Calculated properties

[r²SCAN+rVV10] CuHgZn14 (space group P-6m2): net magnetic moment = 0.00 μB per atom
[DFT (r2SCAN)] Na3Ge5TaO14 (space group P321): net magnetic moment = 0.00 μB per atom
[HSE06+D3] K7AsS2 (space group Cmcm): theoretical band gap = 1.52 eV
[hybrid DFT (HSE06)] MgNiTi3SnO10 (space group P-1): theoretical least direct gap = 4.14 eV, density = 4.50 g/cm³, energy above competing phases = 46 meV/atom
[DFT (r2SCAN)] CrN2 (11-23) surface (space group P63/mmc), without spin polarization: surface energy = 2.92 J/m²
[hybrid DFT (HSE06)] CuZn2AlSi2O8 (space group R3): volume = 12.3 Å³ per atom
[hybrid DFT (HSE06)] LaGd5Al6O18 (space group P321): theoretical band gap = 6.29 eV
[hybrid DFT (HSE06)] Sr2Be(SO4)(OH)2F2 (space group C2): least vertical distance from the electrons' band to the next, near its edge, in HSE06, up to 5 eV = 1.27 eV